DFT results

Experiment gives unstrained AlAs (F-43m) a density of 3.79 g/cm³ (298 K).
Q: What does r2SCAN meta-GGA give for AlAs (-2% biaxial strain parallel to (001))?
A: The D_calc is 3.783 g/cm3, the nearest-neighbor distance averaged over all atoms is 2.441 Å, the minimum first-shell coordination distance d_min of Al is 2.441 Å, the longest Al–X distance (X = first-shell neighbor) is 2.441 Å and the perpendicular strain ε⊥ along the (001) normal is 1.865 %.